Calculated properties

non-crystalline Se-In-Ge-Sb (20 at.% In, 13 at.% Ge and 8 at.% Sb, balance Se); r2SCAN with HSE06's shift (remark: a learned potential made the glass; this method failed a lab check: Tauc gap, between like materials); calculated optical gap E_opt from Tauc extrapolation: 1.37 eV
non-crystalline Se-Ge-Sb (21 at.% Ge and 11 at.% Sb, balance Se); r²SCAN (remark: a learned potential made the glass); static relative permittivity: 10.4
amorphous Hf70Al30 oxide; r2SCAN with HSE06's shift (remark: a learned potential made the glass); calculated optical gap E_opt from Tauc extrapolation: 5.57 eV; refractive index at 633 nm: 2.006
amorphous Sn58Ga35In7 oxide; r²SCAN (remark: a learned potential made the glass); static relative permittivity: 13.5
non-crystalline Co-B-Si (24 at.% B and 18 at.% Si, balance Co); r²SCAN (remark: a learned potential made the glass); mass density (ρ): 7.276 g/cm3; ⟨CN⟩: 11.5; avg. bond length: 2.366 angstrom; formation energy: -0.123 eV atom⁻¹
non-crystalline zirconium silicon yttrium oxide (Si/(Zr+Si+Y) = 0.29, Y/(Zr+Si+Y) = 0.28); r2SCAN with HSE06's shift (remark: a learned potential made the glass); calculated optical gap E_opt from Tauc extrapolation: 5.49 eV; refractive index at 633 nm: 1.935
amorphous Si51Ti23Al21B5 oxide; r²SCAN (remark: a learned potential made the glass); static relative permittivity: 5.96
non-crystalline HfAlON (20.5 at.% Hf, 19.7 at.% Al, 38.3 at.% O and 21.5 at.% N); r2SCAN+rVV10 (remark: a learned potential made the glass); mass density (ρ): 7.260 g/cm3; tensile modulus: 174 GPa; average coordination number of the cations: 5.23; avg. bond length: 2.016 angstrom; formation energy: -2.73 eV atom⁻¹
non-crystalline Si0.761N0.239:H (8 at.% H, mass density 2.144 g cm⁻³); r²SCAN (remark: a learned potential made the glass); static relative permittivity: 12.6
non-crystalline zinc aluminum tin oxide (Al/(Zn+Al+Sn) = 0.18, Sn/(Zn+Al+Sn) = 0.08); r2SCAN+rVV10 (remark: a learned potential made the glass); mass density (ρ): 5.071 g/cm3; tensile modulus: 97.6 GPa; average coordination number of the cations: 4.34; avg. bond length: 1.960 angstrom; formation energy: -1.89 eV atom⁻¹
amorphous Si77Ba23 oxide; r²SCAN (remark: a learned potential made the glass); static relative permittivity: 6.76
non-crystalline ZTO (Zn:Sn = 60:40); r2SCAN+rVV10 (remark: a learned potential made the glass); mass density (ρ): 6.182 g/cm3; tensile modulus: 112 GPa; average coordination number of the cations: 5.00; avg. bond length: 2.032 angstrom; formation energy: -1.67 eV atom⁻¹
non-crystalline indium germanium oxide (In0.87Ge0.13O1.565); r2SCAN with HSE06's shift (remark: a learned potential made the glass); refractive index at 633 nm: 2.088
amorphous Hf75Sr25 oxide; r2SCAN with HSE06's shift (remark: a learned potential made the glass); calculated optical gap E_opt from Tauc extrapolation: 5.55 eV; refractive index at 633 nm: 1.991
non-crystalline Se-Sb-Ge (22 at.% Sb and 10 at.% Ge, balance Se); r2SCAN with HSE06's shift (remark: a learned potential made the glass); refractive index at 1550 nm: 2.922
non-crystalline indium magnesium oxide (Mg/(In+Mg) = 0.29); r²SCAN (remark: a learned potential made the glass); static relative permittivity: 13.9
amorphous Hf67Sr33 oxide; r2SCAN with HSE06's shift (remark: a learned potential made the glass); calculated optical gap E_opt from Tauc extrapolation: 5.50 eV; refractive index at 633 nm: 1.971
non-crystalline silicon lithium phosphorus oxide (Li/(Si+Li+P) = 0.2, P/(Si+Li+P) = 0.2); r²SCAN (remark: a learned potential made the glass); static relative permittivity: 4.66
a-Fe-B-Si (25 at.% B and 10 at.% Si, balance Fe); r²SCAN (remark: a learned potential made the glass); mass density (ρ): 6.840 g/cm3; ⟨CN⟩: 11.9; avg. bond length: 2.429 angstrom; formation energy: -0.0436 eV atom⁻¹
amorphous Al51B28Si21 oxide; r2SCAN+rVV10 (remark: a learned potential made the glass); mass density (ρ): 2.548 g/cm3; tensile modulus: 89.5 GPa; average coordination number of the cations: 3.97; avg. bond length: 1.668 angstrom; formation energy: -2.94 eV atom⁻¹
non-crystalline SiMgBON (22.2 at.% Si, 16.4 at.% Mg, 3.4 at.% B, 42.4 at.% O and 15.7 at.% N); r²SCAN (remark: a learned potential made the glass); static relative permittivity: 7.44
non-crystalline titanium lanthanum aluminum oxide (La/(Ti+La+Al) = 0.31, Al/(Ti+La+Al) = 0.12); r²SCAN (remark: a learned potential made the glass); static relative permittivity: 24.1
glassy zirconium lanthanum hafnium oxynitride (La/(Zr+La+Hf) = 0.34, Hf/(Zr+La+Hf) = 0.28, N/(N+O) = 0.27); r2SCAN with HSE06's shift (remark: a learned potential made the glass); calculated optical gap E_opt from Tauc extrapolation: 3.42 eV; refractive index at 633 nm: 2.315
non-crystalline indium aluminum zirconium oxide (Al/(In+Al+Zr) = 0.3, Zr/(In+Al+Zr) = 0.13); r2SCAN+rVV10 (remark: a learned potential made the glass); mass density (ρ): 5.709 g/cm3; tensile modulus: 120 GPa; average coordination number of the cations: 5.38; avg. bond length: 2.060 angstrom; formation energy: -2.47 eV atom⁻¹
non-crystalline Te-Sb-As (38 at.% Sb and 22 at.% As, balance Te); r2SCAN+rVV10 (remark: a learned potential made the glass); mass density (ρ): 5.813 g/cm3; tensile modulus: 22.8 GPa; ⟨CN⟩: 2.78; avg. bond length: 2.802 angstrom; formation energy: 0.0539 eV atom⁻¹
amorphous Ga57Zn43 oxide; r²SCAN (remark: a learned potential made the glass); static relative permittivity: 11.3
non-crystalline titanium lanthanum oxide (La/(Ti+La) = 0.32); r²SCAN (remark: a learned potential made the glass); static relative permittivity: 29.4
amorphous Ge31Ga28Te41; r²SCAN (remark: a learned potential made the glass); static relative permittivity: 17.4
amorphous Bi61Pb39 oxide; r2SCAN with HSE06's shift (remark: a learned potential made the glass); calculated optical gap E_opt from Tauc extrapolation: 2.81 eV; refractive index at 633 nm: 2.415
glassy hafnium magnesium strontium oxynitride (Mg/(Hf+Mg+Sr) = 0.27, Sr/(Hf+Mg+Sr) = 0.08, N/(N+O) = 0.06); r2SCAN with HSE06's shift (remark: a learned potential made the glass); calculated optical gap E_opt from Tauc extrapolation: 4.55 eV; refractive index at 633 nm: 2.019
non-crystalline As-Te-Se (36.4 at.% Te and 19.6 at.% Se, balance As); HSE (remark: a learned potential made the glass); calculated band gap excluding tail states: 1.55 eV
non-crystalline yttrium aluminum tantalum oxide (Al/(Y+Al+Ta) = 0.26, Ta/(Y+Al+Ta) = 0.26); r2SCAN with HSE06's shift (remark: a learned potential made the glass); calculated optical gap E_opt from Tauc extrapolation: 5.22 eV; refractive index at 633 nm: 1.949